Simulation summary

formula, system, method, remark, stable charge across the gap of amorphous InGaZnO4 [e]
interstitial H near the a-HfO2/a-InGaZnO4 interface, "on the a-InGaZnO4 side, 1.0 Å from interface 1, bonds: 1 O at charge +1, 1 In and 1 Zn at charge -1", r2SCAN meta-GGA, one site in one model; shallow levels aren't counted, 1
interstitial H near the interface of amorphous SiO2 on amorphous InGaZnO4, "0.9 Å into the amorphous InGaZnO4 from interface 1, bonded to 1 O at charge +1, bonded to 2 Ga at charge -1", HSE06 hybrid DFT, one site in one model; shallow levels aren't counted, 1
a-Al2O3/a-InGaZnO4 interface with a nearby oxygen vacancy, "a-InGaZnO4 side, 3.8 Å from interface 1, site with 3 Ga nearest neighbors", HSE06 hybrid DFT, one site in one model; shallow levels aren't counted; a nearby site is lower; a lower state of another sort isn't counted; a lower structure may be missing, 2